DFT results

Cl2 Ge1 Y2 (P-3m1)
functional: r2SCAN+rVV10
bulk modulus B0: 32 GPa

Ir2 Mg1 Sn1 (P4/mmm)
functional: DFT-r2SCAN
bulk modulus B0: 192 GPa

Al3 Au1 Hf4 (Pmm2)
functional: DFT-r2SCAN
bulk modulus B0: 131 GPa

Ni2 P2 Sm1 (I4/mmm)
functional: DFT-r2SCAN
bulk modulus B0: 149 GPa